compound, space group, functional, result
tetragonal Th5BS4, "I4/m, no. 87", DFT-r2SCAN, nearest neighbours (Th–B) 2.71 Å; nearest neighbours (Th–S) 2.86 Å
Tl2MnSnCl6, R-3, r²SCAN+U+rVV10, nearest neighbours (Mn–Cl) 2.52 Å; nearest neighbours (Sn–Cl) 2.80 Å; nearest neighbours (Tl–Cl) 3.18 Å
tetragonal Ir2NdGe2, "P4/nmm, no. 129", DFT-r2SCAN, nearest neighbours (Ir–Ge) 2.44 Å; nearest neighbours (Nd–Ir) 3.24 Å
triclinic C14H14Cl4O, "P-1, no. 2", r²SCAN+rVV10, nearest neighbours (C–H) 1.09 Å; nearest neighbours (C–O) 1.22 Å; nearest neighbours (C–C) 1.51 Å; nearest neighbours (C–Cl) 1.78 Å
trigonal Ta2AcCs3O8, "P-3m1, no. 164", DFT-r2SCAN, nearest neighbours (Ta–O) 1.80 Å; nearest neighbours (Ac–O) 2.50 Å; nearest neighbours (Cs–O) 2.80 Å
triclinic CuAg6Cl8, "P-1, no. 2", r²SCAN+U+rVV10, nearest neighbours (Cu–Cl) 2.28 Å; nearest neighbours (Ag–Cl) 2.56 Å
tetragonal BiZn2Sc5, "I4/mcm, no. 140", DFT-r2SCAN, nearest neighbours (Sc–Zn) 2.81 Å; nearest neighbours (Sc–Bi) 3.04 Å
La12Co6Ni, Im-3, DFT-r2SCAN, nearest neighbours (Co–Co) 2.28 Å; nearest neighbours (La–Co) 2.79 Å; nearest neighbours (La–Ni) 3.60 Å
tetragonal Ni9CoZr2, "P4/mmm, no. 123", DFT-r2SCAN, nearest neighbours (Co–Ni) 2.46 Å; nearest neighbours (Ni–Ni) 2.46 Å; nearest neighbours (Zr–Ni) 2.59 Å
hexagonal RbV3O12Se2, "P63, no. 173", DFT-r2SCAN, nearest neighbours (V–O) 1.65 Å; nearest neighbours (Se–O) 1.71 Å; nearest neighbours (Rb–O) 3.03 Å
orthorhombic Bi4Y5Te, "Immm, no. 71", r²SCAN+rVV10, nearest neighbours (Y–Bi) 3.10 Å; nearest neighbours (Y–Te) 3.13 Å
TaGa2Al, I-4m2, DFT-r2SCAN, nearest neighbours (Ga–Al) 2.68 Å; nearest neighbours (Ta–Ga) 2.68 Å
LiCdPO4, Pna21, DFT-r2SCAN, nearest neighbours (P–O) 1.52 Å; nearest neighbours (Li–O) 2.08 Å; nearest neighbours (Cd–O) 2.22 Å
monoclinic TaCu3TeSe2S, "Cm, no. 8", DFT-r2SCAN, nearest neighbours (Ta–S) 2.31 Å; nearest neighbours (Cu–S) 2.33 Å; nearest neighbours (Ta–Se) 2.44 Å; nearest neighbours (Cu–Te) 2.60 Å
rhombohedral Mn4CsS8, "R-3m, no. 166", r²SCAN+rVV10, nearest neighbours (Mn–S) 2.34 Å; nearest neighbours (Cs–S) 3.51 Å
trigonal Ti3SeBr7, "P3, no. 143", r²SCAN+U+rVV10, nearest neighbours (Ti–Br) 2.55 Å; nearest neighbours (Ti–Se) 2.55 Å
triclinic Mo6V12Ti, "P-1, no. 2", DFT-r2SCAN, nearest neighbours (V–Mo) 2.56 Å; nearest neighbours (V–V) 2.60 Å; nearest neighbours (Ti–Mo) 2.64 Å
Na4LiVCl8, Cmmm, r²SCAN+U, nearest neighbours (V–Cl) 2.39 Å; nearest neighbours (Li–Cl) 2.48 Å; nearest neighbours (Na–Cl) 2.73 Å
TaNb6Mo5, Cmmm, DFT-r2SCAN, nearest neighbours (Nb–Mo) 2.76 Å; nearest neighbours (Ta–Nb) 2.82 Å
orthorhombic PbAgI3, "Cmc21, no. 36", r²SCAN+rVV10, nearest neighbours (Ag–I) 2.83 Å; nearest neighbours (Pb–I) 3.11 Å
tetragonal HgBa2Li3Sb4, "P-4m2, no. 115", r²SCAN+rVV10, nearest neighbours (Li–Sb) 2.71 Å; nearest neighbours (Hg–Sb) 2.91 Å; nearest neighbours (Ba–Sb) 3.62 Å
orthorhombic Ni6CoCr, "Amm2, no. 38", DFT-r2SCAN, nearest neighbours (Co–Ni) 2.45 Å; nearest neighbours (Ni–Ni) 2.46 Å; nearest neighbours (Cr–Ni) 2.48 Å
ScTiBe2Si2, P-3m1, DFT-r2SCAN, nearest neighbours (Be–Si) 2.14 Å; nearest neighbours (Ti–Be) 2.65 Å; nearest neighbours (Sc–Si) 2.81 Å
tetragonal CuRh3Sc4, "P4/mmm, no. 123", DFT-r2SCAN, nearest neighbours (Sc–Rh) 2.78 Å; nearest neighbours (Sc–Cu) 2.81 Å